First-principles data

Crystal  Symmetry  System  Functional  Calculated bandgap energy [eV]
Cd2HgTe3  Pmn21  at the lattice parameters of PbCd2Te3  HSE12s  1.57